DFT results

HSE12s+SOC run on ordered Pb2GeS1.5Se1.5 (C2/m, no. 12) finished: computed electronic band gap = 0.29 eV
PBE0 run on CsScSeTe (R3m, no. 160) finished: computed electronic band gap = 2.33 eV
MS-PBEl run on LaTi2Ga2 (I4/mmm, no. 139), fixed LaSc2Ga2 cell finished: computed electronic band gap = 0.00 eV
DFT-HSE06 run on Sr6Bi3IBr2 (C2/m), +4.5% biaxial strain in the (001) plane finished: computed electronic band gap = 1.38 eV
DFT-r2SCAN run on RuAsP (Pmn21), +2% biaxial strain in the (001) plane finished: computed electronic band gap = 0.55 eV; vs experiment: unstrained RuAsP (phase not stated): optical gap 0.8 eV (298 K, approximate, sintered powder, diffuse reflectance)
DFT-HSE06 run on LiSr2AgO4 (P4/mmm, no. 123), under uniaxial strain of +1.5% in the [001] direction finished: computed electronic band gap = 2.33 eV
DFT-HSE06 run on Pt2Zn4AlSi (P-6m2, no. 187) finished: computed electronic band gap = 0.00 eV
evGW0@r2SCAN run on BSi2As (I-42d) finished: computed electronic band gap = 0.66 eV
GW (G0W0 from r2SCAN) run on ordered In0.25Ga0.75P (Pm, no. 6) finished: computed electronic band gap = 1.98 eV
r2SCANh run on Mg2SeTe (P4/mmm) finished: computed electronic band gap = 1.74 eV
DFT-HSE06 run on K2PdTe2 (Immm) finished: computed electronic band gap = 0.91 eV
DFT-HSE06 run on Ag2Na3H5 (C2/m, no. 12) finished: computed electronic band gap = 2.28 eV